Simulation summary

At the HSE06 level, an O vacancy with added N near the Al2O3/GaN(0001) interface (GaN(000-1)/a-Al2O3, N face, interface 2, distance 1.1 Å into a-Al2O3) (remark: one site in one model; this method missed its lab check) shows a transition level above valence band of GaN (+1/0) of 0.62 eV and a transition level above valence band of GaN (0/-1) of 1.92 eV.
At the HSE06 level, a Ga vacancy near the interface of SiO2 on the polar faces of GaN (1.2 Å into the GaN from interface 2, the N face, (000-1), of GaN against SiO2, at a site bonded to 4 N) (remark: one site in one model; the defect moves or rebonds away from this site; includes a wider rearrangement of the stack; not converged with the cell's size; an unsure charge correction; this method missed its lab check) shows a transition level above valence band of GaN (0/-3) of 2.15 eV, a transition level below conduction band of GaN (0/-3) of 1.06 eV, a transition level above valence band of amorphous SiO2 (0/-3) of 3.21 eV and a transition level below conduction band of amorphous SiO2 (0/-3) of 4.26 eV.
According to TASK, an N vacancy near the pseudomorphic Al0.5Ga0.5N/GaN(0001) interface (1.6 Å inside GaN from its Ga-polar (0001) interface with Al0.5Ga0.5N (interface 1), bonded to 4 Ga) (remark: one site in one model; a metastable level in HSE06; the same calculation in HSE06 missed its lab check) has a transition level above valence band of GaN (+3/+2) of 0.01 eV.
According to r2SCAN, a Si dangling bond (backed by three N) with added O near the interface of Si3N4 on the polar faces of GaN (1.0 Å into the amorphous Si3N4 from interface 2, the N face, (000-1), of GaN against Si3N4) (remark: one site in one model; a metastable level in HSE06; a lower structure may be missing; the passivant also bonds to other atoms; its rebonding leaves an atom further out short of a bond; the same calculation in HSE06 missed its lab check) has a transition level above valence band of GaN (+1/0) of 2.15 eV.
At the HISS level, V_Ga close to the coherent Al0.25Ga0.75N/GaN(0001) heterointerface, Al0.25Ga0.75N strained to GaN (1.6 Å inside GaN from its N-polar (000-1) interface with Al0.25Ga0.75N (interface 2), bonded to 4 N) (remark: one site in one model; a metastable level in HSE06; the defect moves or rebonds away from this site; a broken-symmetry spin state; the same calculation in HSE06 missed its lab check) shows a transition level above valence band of GaN (+2/+1) of 0.25 eV.
At the HISS level, nitrogen vacancy near the HfO2/GaN(0001) interface (4.1 Å inside GaN from its Ga-polar (0001) interface with HfO2 (interface 1), bonded to 4 Ga) (remark: one site in one model; a metastable level in HSE06; the same calculation in HSE06 missed its lab check) shows a transition level above valence band of GaN (+3/+2) of 1.03 eV, a transition level above valence band of GaN (+2/+1) of 0.92 eV, a transition level above valence band of GaN (+1/0) of 3.57 eV and a transition level above valence band of GaN (0/-1) of 3.54 eV.
At the TASK level, a near-interface O interstitial at Al2SiO5 on GaN(0001) (1.3 Å into the GaN from interface 2, the N face, (000-1), of GaN against Al2SiO5, bonded to 4 Ga at charge +2, bonded to 3 Ga at charge -2) (remark: one site in one model; a metastable level in HSE06; includes a wider rearrangement of the stack; the defect moves or rebonds away from this site; its depth differs with its charge; the same calculation in HSE06 missed its lab check) shows a transition level above valence band of GaN (+2/+1) of 1.34 eV.